Computed values

When VCuK2Se2S2 in Fdd2, no. 43 is calculated with DFT (r2SCAN), the incompressibility is 21 GPa.
We ran r2SCAN+rVV10 on Bi2CdIr2Th in P-4m2, no. 115 and found that its incompressibility is 109 GPa.